Calculated properties

* CaTaNbO6 [P-31c, No. 163]: DFT-r2SCAN mean Bader basin volume (Ca) 12.4 Å³, mean Bader basin volume (Ta) 9.0 Å³, mean Bader basin volume (Nb) 8.9 Å³, mean Bader basin volume (O) 14.9 Å³